According to ωB97M-V/SMD//B3LYP-D4, the etch reaction of SiH₂(OH)-SiH₃ with NH₄⁺/F⁻ (silicon cluster model, Si-Si bond breaking, aqueous) (3 further explicit waters, etchant at 1 mol/L, its parts already together, associative path) (remark: this method missed its lab check) has a gas-phase electronic part of the Gibbs energy barrier at 25 °C of 2.6 kJ/mol, a continuum solvation part of the Gibbs energy barrier at 25 °C of -3.9 kJ/mol, a zero-point part of the Gibbs energy barrier at 25 °C of 6.2 kJ/mol, a thermal enthalpy part of the Gibbs energy barrier at 25 °C of -0.3 kJ/mol and an entropic (-TΔS) part of the Gibbs energy barrier at 25 °C of 51.1 kJ/mol.
At the ωB97M-V/SMD//B3LYP-D4 level, the aqueous oxidation of the Si-Si bond of Si(SiH3)3-SiH3 (a cluster model of silicon) by H2SO5 (3 further explicit waters, etchant at 1 mol/L, its parts already together, one-step oxidation) (remark: this method missed its lab check) shows a gas-phase electronic part of the Gibbs energy barrier at 25 °C of 189.4 kJ/mol, a continuum solvation part of the Gibbs energy barrier at 25 °C of -106.9 kJ/mol, a zero-point part of the Gibbs energy barrier at 25 °C of -4.1 kJ/mol, a thermal enthalpy part of the Gibbs energy barrier at 25 °C of 0.4 kJ/mol and an entropic (-TΔS) part of the Gibbs energy barrier at 25 °C of 54.0 kJ/mol.
At the ωB97M-V/SMD//B3LYP-D4 level, Ti-N bond breaking by aqueous HBr etchant on surface-oxidized Ti nitride (surface cluster model Ti(OH)₃-NHTi(OH)₃) (3 further explicit waters, etchant at 1 mol/L, its parts already together, a path on which the metal first binds the new group) (remark: this method missed its lab check; rough, as its top isn't a saddle; the metal has fewer neighbors than in many solids, so may react far more easily than its film; the metal may hold too few waters; ωB97M-V's barriers on metals are below measured ones; forms with a further bridge, which can be much lower, were left out) shows a gas-phase electronic part of the Gibbs energy barrier at 25 °C of 46.7 kJ/mol, a continuum solvation part of the Gibbs energy barrier at 25 °C of -4.1 kJ/mol, a zero-point part of the Gibbs energy barrier at 25 °C of -8.8 kJ/mol, a thermal enthalpy part of the Gibbs energy barrier at 25 °C of 0.8 kJ/mol and an entropic (-TΔS) part of the Gibbs energy barrier at 25 °C of -2.0 kJ/mol.
At the ωB97M-V/SMD//B3LYP-D4 level, the Si-N bond-breaking reaction in wet etching of silicon nitride (modeled as a Si(NHSiH₃)₂(NH₂)-NH₂ cluster) by aqueous OH⁻ with N(CH₃)₄⁺ (3 further explicit waters, etchant at 1 mol/L, its parts already together, associative path) (remark: this method missed its lab check; ωB97M-V's Si-N barriers are far below those from measured etch rates) shows a gas-phase electronic part of the Gibbs energy barrier at 25 °C of -40.3 kJ/mol, a continuum solvation part of the Gibbs energy barrier at 25 °C of 21.3 kJ/mol, a zero-point part of the Gibbs energy barrier at 25 °C of 10.3 kJ/mol, a thermal enthalpy part of the Gibbs energy barrier at 25 °C of -1.8 kJ/mol and an entropic (-TΔS) part of the Gibbs energy barrier at 25 °C of 60.6 kJ/mol.
At the ωB97M-V/SMD//B3LYP-D4 level, the aqueous cleavage of the Si-O bond of Si(OH)3-OAs(OH)2 (a cluster model of arsenic-doped oxide) by water (helped by NH3) (3 further explicit waters, etchant at 1 mol/L, associative path) (remark: this method missed its lab check) shows a gas-phase electronic part of the Gibbs energy barrier at 25 °C of -67.7 kJ/mol, a continuum solvation part of the Gibbs energy barrier at 25 °C of 48.6 kJ/mol, a zero-point part of the Gibbs energy barrier at 25 °C of 15.4 kJ/mol, a thermal enthalpy part of the Gibbs energy barrier at 25 °C of -9.2 kJ/mol and an entropic (-TΔS) part of the Gibbs energy barrier at 25 °C of 76.0 kJ/mol.
According to ωB97M-V/SMD//B3LYP-D4, the aqueous oxidation of the Si-Sn bond of SiH2(OH)-SnH3 (a cluster model of SiGeSn) by H2O2 (3 further explicit waters, etchant at 1 mol/L, multistep oxidation) (remark: this method missed its lab check) has a gas-phase electronic part of the Gibbs energy barrier at 25 °C of -6.8 kJ/mol, a continuum solvation part of the Gibbs energy barrier at 25 °C of 23.8 kJ/mol and a zero-point part of the Gibbs energy barrier at 25 °C of 4.3 kJ/mol.
At the ωB97M-V/SMD//B3LYP-D4 level, the aqueous cleavage of the Si-Si bond of SiH3-SiH3 (a cluster model of silicon) by water (no further explicit waters, etchant at 1 mol/L, direct path with no adduct) (remark: this method missed its lab check) shows a gas-phase electronic part of the Gibbs energy barrier at 25 °C of 177.9 kJ/mol, a continuum solvation part of the Gibbs energy barrier at 25 °C of -28.7 kJ/mol, a zero-point part of the Gibbs energy barrier at 25 °C of 3.0 kJ/mol, a thermal enthalpy part of the Gibbs energy barrier at 25 °C of -2.3 kJ/mol and an entropic (-TΔS) part of the Gibbs energy barrier at 25 °C of 24.1 kJ/mol.
According to ωB97M-V/SMD//B3LYP-D4, the aqueous oxidation of the Si-C bond of Si(OH)F2-CH3 (a cluster model of a low-k organosilicate) by HO2⁻ (3 further explicit waters, etchant at 1 mol/L, multistep oxidation) (remark: this method missed its lab check; probably too high, as this functional overestimates saddles with a long O-O bond) has a gas-phase electronic part of the Gibbs energy barrier at 25 °C of 132.0 kJ/mol, a continuum solvation part of the Gibbs energy barrier at 25 °C of -11.0 kJ/mol, a zero-point part of the Gibbs energy barrier at 25 °C of -6.9 kJ/mol, a thermal enthalpy part of the Gibbs energy barrier at 25 °C of -0.7 kJ/mol and an entropic (-TΔS) part of the Gibbs energy barrier at 25 °C of 3.6 kJ/mol.